Computed values

compound & system & theory & remark & E$_{z}$ in the film (+z along the out-of-plane polarization) [MV/cm] \\
\hline
Pt(111)/wz-Al$_{0.67}$Sc$_{0.33}$N(0001)/Pt(111) heterostructure under short-circuit conditions & 8 cation planes thick, ordered alloy with zigzag chains of the rarer cation, fcc Pt strained to fit the film, abrupt single-domain model, with 1/3 H added for each outermost cation at its top interface, polarized away from the top interface & RPBE on r2SCAN+rVV10 geometries & not checked against measurements & 0.9 \\
a shorted capacitor of polar (Pca21) HfO2 (001) between Mo(110) electrodes & 8 cation planes thick, bcc Mo strained to fit the film, abrupt single-domain model, polarization counted from cubic fluorite & RPBE on r2SCAN+rVV10 geometries & not checked against measurements & 1.2 \\
a shorted capacitor of wurtzite Al0.67Sc0.33N (0001) between Al-ended IrAl(001) electrodes & 8 cation planes thick, ordered alloy with zigzag chains of the rarer cation, CsCl-type IrAl strained to fit the film, abrupt single-domain model & LDA on r2SCAN+rVV10 geometries & not checked against measurements; the electrode is strained by up to 5.7%; a band edge may be pinned at the Fermi level & 6.3 \\
shorted HfO$_{2}$-based FeCAP (Pca21 phase, (111) orientation) with Cu(111) electrodes & 6 cation planes thick, fcc Cu strained to fit the film, abrupt single-domain model, polarization counted from cubic fluorite & RPBE on r2SCAN+rVV10 geometries & not checked against measurements; the electrode is strained by up to 6.2%; an electrode reconstructed & -1.0 \\
a shorted capacitor of polar (Pca21) Hf0.5Zr0.5O2 (001) between Ni(001) electrodes & 8 cation planes thick, ordered alloy, fcc Ni strained to fit the film, abrupt single-domain model, polarization counted from cubic fluorite & PBEsol on r2SCAN+rVV10 geometries & not checked against measurements & 0.9 \\
short-circuited SrRuO$_{3}$/BaTiO$_{3}$/SrRuO$_{3}$ (001) capacitor with a tetragonal P4mm film and RuO$_{2}$-terminated electrodes & 17 cation planes thick, ending in BaO, at -3% biaxial strain, cubic perovskite SrRuO3 strained to fit the film, abrupt single-domain model & TASK on r2SCAN+rVV10 geometries & not checked against measurements; sensitive to the k-mesh; sensitive to spin; carriers spilled into the film in r2SCAN+rVV10, so barriers and fields reflect a pinned band edge, not the interface & -4.7 \\
wurtzite-phase Ga$_{0.67}$Sc$_{0.33}$N (0001) layer between two grounded N-terminated NbN (111) contacts & 8 cation planes thick, ordered alloy with zigzag chains of the rarer cation, rock-salt NbN strained to fit the film, abrupt single-domain model & r2SCAN+rVV10 & not checked against measurements; the electrode is strained by up to 6.2%; an electrode reconstructed & -2.9 \\
a shorted capacitor of tetragonal (P4mm) PbTiO3 (001) between SrO-ended SrRuO3(001) electrodes & 17 cation planes thick, ending in TiO2, at -3% biaxial strain, cubic perovskite SrRuO3 strained to fit the film, abrupt single-domain model & PBEsol on r2SCAN+rVV10 geometries & not checked against measurements; sensitive to spin; carriers spilled into the film in r2SCAN+rVV10, so barriers and fields reflect a pinned band edge, not the interface & -6.8 \\
short-circuited SrNbO$_{3}$/KNbO$_{3}$/SrNbO$_{3}$ (001) capacitor with a tetragonal P4mm film and NbO$_{2}$-terminated electrodes & 17 cation planes thick, ending in KO, cubic perovskite SrNbO3 strained to fit the film, abrupt single-domain model, polarity named as it started & PBEsol on r2SCAN+rVV10 geometries & not checked against measurements; the film lost most of its polarization as it relaxed; sensitive to the k-mesh; carriers spilled into the film in r2SCAN+rVV10, so barriers and fields reflect a pinned band edge, not the interface; rough, as the potential in the film isn't linear & 0.0 \\
ferroelectric t-PbTiO$_{3}$(001) (P4mm) between (001)-oriented platinum plates with no voltage across them & 17 cation planes thick, ending in PbO, at -3% biaxial strain, fcc Pt strained to fit the film, abrupt single-domain model & RPBE on r2SCAN+rVV10 geometries & not checked against measurements & -2.1 \\
ferroelectric t-BaTiO$_{3}$(001) (P4mm) between (001)-oriented platinum plates with no voltage across them & 17 cation planes thick, ending in TiO2, at -1% biaxial strain, fcc Pt strained to fit the film, abrupt single-domain model & LDA on r2SCAN+rVV10 geometries & not checked against measurements; sensitive to the k-mesh; carriers spilled into the film in r2SCAN+rVV10, so barriers and fields reflect a pinned band edge, not the interface & -2.0 \\
a shorted capacitor of tetragonal (P4mm) BaTiO3 (001) between Ru-ended RuAl(001) electrodes & 17 cation planes thick, ending in TiO2, CsCl-type RuAl strained to fit the film, abrupt single-domain model & RPBE on r2SCAN+rVV10 geometries & not checked against measurements; the electrode is strained by up to 5.9%; carriers spilled into the film in r2SCAN+rVV10, so barriers and fields reflect a pinned band edge, not the interface & -2.0 \\
wurtzite-phase AlN (0001) layer between two grounded V-terminated VN (111) contacts & 8 cation planes thick, rock-salt VN strained to fit the film, abrupt single-domain model & RPBE on r2SCAN+rVV10 geometries & not checked against measurements; the electrode is strained by up to 5.6%; an electrode reconstructed & 7.2 \\
zero-bias MIM junction of FE Hf$_{0.5}$Zr$_{0.5}$O$_{2}$(111) (Pca2_1) with Ru(0001) on both sides & 6 cation planes thick, ordered alloy, hcp Ru strained to fit the film, abrupt single-domain model, polarization counted from cubic fluorite, with 1/2 H added for each outermost cation at its top interface, polarized away from the top interface & RPBE on r2SCAN+rVV10 geometries & not checked against measurements & 0.8 \\
a shorted capacitor of tetragonal (P4mm) BaTiO3 (001) between MoO2-ended SrMoO3(001) electrodes & 17 cation planes thick, ending in BaO, cubic perovskite SrMoO3 strained to fit the film, abrupt single-domain model & RPBE on r2SCAN+rVV10 geometries & not checked against measurements; carriers spilled into the film in r2SCAN+rVV10, so barriers and fields reflect a pinned band edge, not the interface & -1.6 \\
wurtzite-phase Al$_{0.67}$Sc$_{0.33}$N (0001) layer between two grounded Ti-terminated TiN (111) contacts & 8 cation planes thick, ordered alloy with zigzag chains of the rarer cation, rock-salt TiN strained to fit the film, single domain, with 1/3 N added for each outermost cation at its top interface, polarized away from the top interface & r2SCAN+rVV10 & not checked against measurements; the electrode is strained by up to 5.6%; an interface reacted; carriers spilled into the film in r2SCAN+rVV10, so barriers and fields reflect a pinned band edge, not the interface & 12.4 \\
polar Pca2_1 HfO$_{2}$(001) slab between two RhAl(110) electrodes held at the same potential & 8 cation planes thick, CsCl-type RhAl strained to fit the film, abrupt single-domain model, polarization counted from cubic fluorite & r2SCAN+rVV10 & not checked against measurements & 2.2 \\
Al(110)/wz-AlN(0001)/Al(110) heterostructure under short-circuit conditions & 8 cation planes thick, fcc Al strained to fit the film, abrupt single-domain model & r2SCAN+rVV10 & not checked against measurements & 0.2 \\
Ir(110)/wz-Al$_{0.67}$Sc$_{0.33}$N(0001)/Ir(110) heterostructure under short-circuit conditions & 8 cation planes thick, ordered alloy with zigzag chains of the rarer cation, fcc Ir strained to fit the film, abrupt single-domain model & TASK on r2SCAN+rVV10 geometries & not checked against measurements & -4.1 \\
shorted Hf$_{0.5}$Zr$_{0.5}$O$_{2}$-based FeCAP (Pca21 phase, (111) orientation) with Pd(111) electrodes & 6 cation planes thick, ordered alloy, fcc Pd strained to fit the film, abrupt single-domain model, polarization counted from cubic fluorite & r2SCAN+rVV10 & not checked against measurements & -1.2 \\
ferroelectric t-BaTiO$_{3}$(001) (P4mm) between (001)-oriented vanadium plates with no voltage across them & 16 cation planes thick, ending in TiO2 below and BaO above, bcc V strained to fit the film, abrupt single-domain model, polarized away from the top interface, reached by spontaneous reversal from the opposite polarity & LDA on r2SCAN+rVV10 geometries & not checked against measurements; the electrode is strained by up to 5.9%; carriers spilled into the film in r2SCAN+rVV10, so barriers and fields reflect a pinned band edge, not the interface & 1.4 \\
zero-bias MIM junction of FE HfO$_{2}$(001) (Pca2_1) with Ta(110) on both sides & 8 cation planes thick, bcc Ta strained to fit the film, abrupt single-domain model, polarization counted from cubic fluorite & RPBE on r2SCAN+rVV10 geometries & not checked against measurements & 2.7 \\
shorted ZrO$_{2}$-based FeCAP (Pca21 phase, (111) orientation) with Mo(111) electrodes & 6 cation planes thick, bcc Mo strained to fit the film, abrupt single-domain model, polarization counted from cubic fluorite & TASK on r2SCAN+rVV10 geometries & not checked against measurements; the electrode is strained by up to 6.8% & 2.8 \\
Cu(111)/wz-GaN(0001)/Cu(111) heterostructure under short-circuit conditions & 8 cation planes thick, fcc Cu strained to fit the film, abrupt single-domain model & r2SCAN+rVV10 & not checked against measurements & 0.6 \\